Computed values

r2SCAN run on Sr₃CaHg₈ (No. 8) (remark: doubtful: the reference from which the result counts may be unsound) finished: mixing energy relative to CaHg₂ and SrHg₂ in the Imma structure = 6.870 meV per atom